First-principles data

compound & space group & case & theory & result \\
\hline
Ta & Im-3m & randomly placed Hf atoms on Ta sites, 3.0 per 100 lattice sites & r2SCAN on PBEsol geometries & rough proportion of the projected density of states (PDOS) at the Fermi energy due to tantalum 97 %; rough proportion of the projected density of states (PDOS) at the Fermi energy due to hafnium 3 % \\
Cu & #225 & iodine atoms randomly occupying copper lattice sites, 2.9 defects per 100 lattice sites & r2SCAN on PBEsol geometries & rough proportion of the projected density of states (PDOS) at the Fermi energy due to copper 98 %; rough proportion of the projected density of states (PDOS) at the Fermi energy due to iodine 2 % \\